First-principles data

| Formula | Space group | Functional | net spin moment [μB/atom] |
|---|---|---|---|
| LuFe₂Co₃ | P6/mmm | DFT-PBE | 1.51 |
| Cs₂CoCrS₄ | C2/m | r2SCAN+rVV10 | 0.00 |
| Y₂Co₃Ni | R3̄m | DFT-r2SCAN | 0.52 |
| cubic Pb₂ScTaO₆ | Fm3̄m | DFT-HSE06 | 0.00 |
| Mn(OH)F₂ | Imm2 | r2SCAN+U+rVV10 | 0.00 |
| BaTi₄O₉ | Pmmn | DFT-r2SCAN | 0.00 |
| half-Heusler ZrCoSb | - | r2SCAN+rVV10 | 0.00 |
| NaPt₄As₂ | P4₂/mnm | DFT-r2SCAN | 0.00 |
| Cs₂AsF₅ | I4mm | DFT-r2SCAN | 0.00 |
| Ni₂RhTiO₆ | R3 | DFT-r2SCAN | 0.30 |
| MoNi₆Al | Fm3̄m | DFT-r2SCAN | 0.11 |
| KCu(CN)2 | C2/m | DFT-r2SCAN | 0.00 |